## BOC(CH3)(CHC(CH3)(O)) adsorbed on the Pt(111) surface
rev-vdW-DF2 results
nearest surface Pt distance from adsorbate B: 2.03 Å
nearest surface Pt distance from adsorbate C: 2.12 Å
nearest surface Pt distance from adsorbate O: 2.21 Å
adsorbate B–O bond length: 1.36 Å
longest intra-adsorbate O-C bond length: 1.46 Å
longest C–C bond in the adsorbed species: 1.52 Å